DFT results

At the PBE0-D3(BJ)//ωB97X-D3(BJ) level, the gas-phase ion-pair formation e⁻ + OsMe → Os⁺ + CH3⁻ + e⁻ (remark: not checked against measurements) shows a thermodynamic threshold (T = 0 K) of 10.87 eV.
At the RPBE on rescaled rev-vdW-DF2 geometries level, substitutional Ru at a top-layer Al site of the Al-terminated γ-TiAl(110) surface (reference cell for Miller indices: 4 atoms) (remark: the same calculation in rev-vdW-DF2 missed its lab check on pure metals) shows a substitution energy E_sub (Ru on the Al site, elemental solid reference states) of 0.17 eV and an E_segr from a like site at 5.5 Å depth to this site (negative if exothermic) of 0.36 eV.
According to HSE06 on r2SCAN+rVV10 geometries, antipolar orthorhombic (Pbca) Hf0.5Zr0.5O2 with Ga on 6.25% of the cation sites and compensating vacancies on 1.56% of the O sites (clamped to the polar phase's (001) plane at +1% biaxial strain, in its own lowest orientation, one quasi-random Hf15Zr15Ga2O63 cell) (remark: not checked against measurements) has a highest occupied level relative to that of the polar Pca2_1 film, aligned at the anions of 0.00 eV and a conduction band minimum relative to that of the polar Pca21 film (aligned at the anions) of 0.16 eV.
At the r2SCAN+rVV10//rev-vdW-DF2 level, bond cleavage in Ta(NH2)I* yielding Ta(NH)I* + H* on ε-TaN(10-11) terminated by N atoms (remark: this method puts whole depositions too far uphill) shows a ΔE of reaction with adsorbates at infinite separation of -1.10 eV.
According to DFT (LDA), anatase TiO2 with 2 Al for Ti and 1 O vacancy in 8 formula units (lowest arrangement found, stress-free, space group P-1, the ideal anatase cell's axes a ≤ b) (remark: the same calculation in PBEsol on the r2SCAN+rVV10 structure missed its lab check; the anatase cell is partly reconstructed; a lower form of the anatase cell exists; its symmetry isn't settled) has an electronic dielectric constant along a of 5.54, an ε_∞ (E ∥ b) of 5.61 and a high-frequency dielectric constant along c of 5.64.
At the B3LYP-D4/C-PCM level, the second transition state in the aqueous cleavage of the Si-N bond of Si(NHSiH3)2(OH)-NHSiH3 (a cluster model of silicon nitride) by HF (3 further explicit waters, etchant at 1 mol/L, associative path; at this point: Si-N breaks) shows an internuclear distance of the scissile Si–N bond to the leaving group of 2.560 Å and an absolute value of the imaginary frequency of 114 cm-1.
At the ωB97M-V//r2SCAN+rVV10 with a CCSD(T) cluster correction level, the reaction Si-H* + AsH3 → Si-AsH2* + H2 on H-terminated Si(110) (one H per top-layer Si atom) (1.25 nm² surface unit cell) (remark: not checked against measurements) shows a reaction energy to the adsorbed products, relative to the separated reactants of -0.41 eV, a ΔE_rxn (separated reactants → separated products) of -0.35 eV and an E_des of the gaseous product of 0.05 eV.
According to ωB97M-V//ωB97X-D3(BJ), the gas-phase dissociation TaCl4⁺ → TaCl3 + Cl⁺ (remark: not checked against measurements; a ground state's spin is unsure; spin-contaminated) has a reaction energy for dissociation at 0 K of 10.00 eV.
According to optB88-vdW//rev-vdW-DF2, adsorbed TiH(NH2)Cl on N/Ti-terminated TiN(100) (remark: the same calculation in rev-vdW-DF2 missed its lab check) has a formation energy ΔE_f with respect to solid titanium and gaseous HCl, NH3 and H2 of -3.75 eV.
According to ωB97M-V//r2SCAN+rVV10, the reaction O-BCl2* + NH3 → O-BCl(NH2)* + HCl (co-reactant's ligand exchange; following O-H* + BCl3 → O-BCl2* + HCl; the grafted B is bonded to one O of the surface) on SiO2(101) surface (α-cristobalite) bearing 4.9 OH/nm² as single silanols (surface cell area 1.63 nm²) (remark: r2SCAN+rVV10 missed its lab check on barriers) has an activation energy from the adsorbed state of 1.06 eV and a ΔE‡ measured from the infinitely separated reactants of -0.47 eV.
At the DD-RSH-CAM level, a bismuth atom occupying an indium lattice site in monoclinic ordered In0.125Al0.875N (space group No. 8) (alloy with an ordered atomic arrangement) shows a maximum stable charge state, q_max of 2 e.
At the DFT-HSE06 level, wz-GaN with a cation-site Er concentration of 4.17% (zero pressure, one Ga46Er2N48 SQS) (remark: not checked against measurements) shows a static dielectric constant in the c-plane, strain-clamped of 9.48 and a clamped static relative permittivity along the c axis of 10.60.
At the DFT-HSE06 level, an iron interstitial defect in 4H-silicon carbide (4H polytype, charge +1, spin 3/2, about C3v symmetry, nucleus: Fe with 6 C at 2.08 to 2.37 Å and 6 Si at 2.15 to 2.48 Å, part of the defect and with the most spin) shows an atomic spin population (Voronoi partitioning) of 2.599 electrons, a s-projected spin magnetization within the atom's PAW sphere of 0.011 electrons, a l = 1 component of the spin population in the atom's PAW sphere of 0.022 electrons and a d-projected spin magnetization within the atom's PAW sphere of 2.542 electrons.
At the DLPNO-CCSD(T)/CBS//B3LYP-D4 plus ωB97M-V/SMD solvation level, HF + GeCl3(OGeH3) → GeFCl3 + GeH3(OH) (in water) (in pure water, 1 M undissociated molecules, continuum solvation only) (remark: checked against only a few measurements; the continuum hydrates HF too weakly) shows a ΔG at 25 °C of 5.6 kJ mol⁻¹.
At the r2SCAN with HSE06 band edges level, a tantalum interstitial defect in monoclinic ordered Ga0.125Al0.875N (space group No. 8) (alloy with an ordered atomic arrangement) (remark: a lower state may be missing; not converged with the cell's size; spin-orbit coupling matters here, and is left out; less sure for a partly filled d or f shell; the host's gap may be too narrow) shows a (+1/0) level relative to the valence band maximum of 3.63 eV, a (+1/0) level's depth below the conduction band minimum of 1.60 eV, a (0/−1) level relative to the valence band maximum of 3.97 eV and a (0/−1) level's depth below the conduction band minimum of 1.26 eV.
According to DFT-r2SCAN, an O atom (neighbours Ga at 1.78 Å (which has 3 O), Ga at 1.79 Å (4 O), Zn at 2.25 Å (5 O); 2.64 Å from the defect) at an O vacancy (charge +1; the missing O was bonded to 1 Ga and 3 Zn; nearest metals Ga at 1.8 Å, Zn at 1.9 Å, Zn at 2.1 Å, Zn at 2.6 Å and Zn at 3.3 Å) in amorphous In-Ga-Zn oxide (In:Ga:Zn = 1:3:6) (remark: not checked against measurements; a learned potential made the glass; this form is never the stable one in HSE06) has a ¹⁷O a_iso of -48.1 MHz, a smallest-magnitude principal value of the ¹⁷O hyperfine tensor of -36.4 MHz, an intermediate-magnitude ¹⁷O A-tensor principal component of -36.6 MHz and a ¹⁷O hyperfine principal value (largest in magnitude) of -71.4 MHz.
At the ωB97M-V//ωB97X-D3(BJ) level, the gas-phase dissociation Ta(iPr)Cl4 → Ta(iPr)Cl3 + Cl (remark: not checked against measurements) shows a dissociation energy at 0 K of 3.76 eV.
At the B2GP-PLYP-D3(BJ)//ωB97X-D3(BJ) level, the gas-phase ion-pair formation e⁻ + Ti(tBu)Cl3 → Ti(tBu)Cl2⁺ + Cl⁻ + e⁻ (remark: not checked against measurements) shows a thermodynamic threshold (T = 0 K) of 7.89 eV.
At the r2SCAN+rVV10 level, the reaction Si-O + H2O → Si-OH + H-O of one molecule with one Si-O bond in Al2SiO5 glass (at one 1.61 Å bond selected for low product energy, attacked Si coordinated by 4 O, leaving O by 1 Si and 1 Al, Si–O–Al angle 113°) (remark: a learned potential made the glass) shows a calculated supercell bandgap at the Γ point prior to insertion of the molecule of 4.63 eV, a calculated HOMO–LUMO gap of the reactant-complex cell at Γ of 4.65 eV and a calculated HOMO–LUMO gap of the product cell at Γ of 4.70 eV.
At the BEEF-vdW on rescaled rev-vdW-DF2 geometries level, substitutional F at the Ru site 1.3 Å below the Al-terminated RuAl(100) surface (F displaced from the lattice site after relaxation) (remark: the same calculation in rev-vdW-DF2 missed its lab check on pure metals; metastable, as the impurity lies over 1 eV lower away from the site) shows an energy to replace one ruthenium atom with fluorine, referred to gaseous HF less half a molecule of H2 and to solid ruthenium of 2.45 eV and an E_segr from a like site at 4.3 Å depth to this site (negative if exothermic) of 0.12 eV.
At the TASK on r2SCAN geometries level, β-Ga2O3 (C2/m) with Tl on 4.17% of the Ga sites (1.6×10²¹ cm⁻³) (periodic array of neutral dopants, site beside 6 O, at the undoped r2SCAN lattice, site symmetry m, no spin-orbit coupling) (remark: not checked against measurements) shows a calculated intrinsic band gap of the host material of 4.058 eV and a calculated gap between occupied and unoccupied bands of the doped supercell at the sampled k-points of 3.758 eV.
According to ωB97M-V/SMD//B3LYP-D4 with 12 explicit outer waters plus a DLPNO-CCSD(T) correction found without them, the reaction [Y(H2O)8]³⁺ + SO4²⁻ ⇌ [Y(SO4)(H2O)7]⁺ + H2O in aqueous solution (ligand, in any protonation state: sulfate) (remark: the same calculation in ωB97M-V/SMD missed its lab check; the method's mean absolute error on like measurements is 2.3 log units) has a log₁₀ K_bind (25 °C) of 6.3.
At the r2SCAN on r2SCAN+rVV10 geometries level, a C atom (bonded to H, O and 2 C; one of 4 alike) of gaseous tetraisopropoxozirconium (Zr(OiPr)4) (single molecule in vacuum) shows a ground-state QTAIM charge of C of 0.60 e, a final-state Bader charge of C, including the core-hole charge of -0.51 e and a range of initial-state C 1s core-level shifts among like atoms (max − min) of 0.10 eV.
According to DFT-r2SCAN, interstitial Al in zinc-blende GaAs (space group F-43m) (in the lowest form on its migration path) (remark: this method missed its lab check) has a principal value of the isotropic elastic dipole tensor, P, for q = +3 and E_F = E_VBM (positive = expansive) of 11.8 eV.
At the harmonic transition-state theory on RPBE//rev-vdW-DF2 level, the reaction MoOCl4* → MoCl4* + O* on Mo(321) precovered with 10.8 O per nm² (1.11 nm² cell) (remark: the layer rearranges into a higher form than its reference, and a lower one may exist; the barrier may be far too high, as the top wasn't joined to the reactant; no saddle, as the path falls straight to the products; may be too fast, as any rise to the separated fragments isn't counted) shows a log10 γ (reaction probability per gas-phase collision with the surface, no blocking by the layer, 300 °C) of -4.7.
At the rev-vdW-DF2 level, the reaction C2H5* → CH3* + CH2* on Ni/Si-terminated NiSi(111) (remark: this method missed its lab check) shows an E_TS − E_IS, with the adsorbed reactant as initial state of 2.23 eV.
According to CCSD(T)//ωB97X-D3(BJ), the gas-phase dissociative ionization e⁻ + GeMe2I2 → GeMeI2 + CH3⁺ + 2 e⁻ (remark: not checked against measurements) has a thermodynamic threshold (T = 0 K) of 13.04 eV.
According to B2GP-PLYP-D3(BJ)//ωB97X-D3(BJ), the Cl-loss channel forming Zr(NH2)⁻ in DEA to gaseous ZrCl(NH2) (remark: not checked against measurements; a ground state's spin is unsure; spin-contaminated) has a thermodynamic threshold (T = 0 K) of 4.84 eV.
At the r2SCAN+rVV10//rev-vdW-DF2 level, the reaction Al(CH3CH(CH2)CH3)2* → Al(CH3CH(CH2)CH3)* + CH3CH(CH2)CH3* on Al/Rh-terminated RhAl(110) (remark: the same calculation in rev-vdW-DF2 missed its lab check) shows an E_TS − E_IS, with the adsorbed reactant as initial state of 0.38 eV.
According to scalar-relativistic Hartree-Fock, an isolated neutral O–Hg atom pair (lowest-lying state found, measured from the free-atom dissociation limit) (remark: not checked against measurements) has a V(r = 0.5 Å) of 991.1 eV, a V(r = 0.6 Å) of 545.9 eV, a V(r = 0.7 Å) of 313.1 eV, a V(r = 0.8 Å) of 187.1 eV, a V(r = 0.9 Å) of 114.9 eV and a V(r = 1 Å) of 71.36 eV.
At the LAK ΔSCF on r2SCAN geometries level, an In atom (neighbours O at 2.07, 2.10, 2.12, 2.21, 2.30 and 2.33 Å; nearest metal Zn at 2.97 Å) in amorphous multicomponent oxide with In, Ga and Zn cations in a mole ratio of 1:1:4 (quenched, defect-free, sample ID 4) (remark: not checked against measurements; a learned potential made the glass) shows a XPS chemical shift ΔE_b of the In 3d level relative to its mean in the defect-free film of -0.06 eV.
According to PBEsol on r2SCAN geometries, an additional potassium atom in the amorphous La2O3 matrix (charge state +1, averaged over cells) (remark: not checked against measurements; a learned potential made the glass; a lower path may be missing; a saddle is unconfirmed) has a migration barrier over 10 Å from the lowest-energy site of 3.02 eV.